Calculated properties

tetragonal Pb3Cd2S5 (#139), (100)-plane biaxial strain: -0.75% / DFT-LDA / harmonic mean of the directional hole effective masses 0.238 mₑ
triclinic C28H24N2O4Te4 (#2) / r2SCAN+rVV10 / harmonic mean of the directional hole effective masses 2.016 mₑ
C6H16Ga2Cl4N2 (P-1), on the lattice of C6H16Al2Cl4N2 / rVV10 / harmonic mean of the directional hole effective masses 2.378 mₑ
H2CdF4 (C2/m), at 5 GPa / DFT (PBEsol) (remark: doubtful) / harmonic mean of the directional hole effective masses 2.745 mₑ
trigonal CdZn5Se4Te2 (#157), (0001)-plane biaxial strain: +0.8% / DFT (r2SCAN) / harmonic mean of the directional hole effective masses 0.297 mₑ / total energy per atom referenced to zero strain 1.070 meV atom⁻¹ / mean in-plane stress σ_∥ (positive = tensile) 0.925 GPa
C4H9PO4S (Pc), +1% uniaxial strain along [001] / r2SCAN+D3(BJ) / harmonic mean of the directional hole effective masses 1.794 mₑ / total energy per atom referenced to zero strain 0.027 meV atom⁻¹ / uniaxial stress (tension positive) 0.157 GPa
AgAlGeO4 (I-4), -2.4% biaxial strain in the (001) plane / DFT (PBEsol) / harmonic mean of the directional hole effective masses 2.798 mₑ / total energy per atom referenced to zero strain 4.414 meV atom⁻¹ / mean in-plane stress σ_∥ (positive = tensile) -1.967 GPa
rhombohedral As2O3 (#160), -3% [1-100] uniaxial strain / SCAN+rVV10 / harmonic mean of the directional hole effective masses 1.028 mₑ / total energy per atom referenced to zero strain 6.614 meV atom⁻¹ / uniaxial stress (tension positive) -3.833 GPa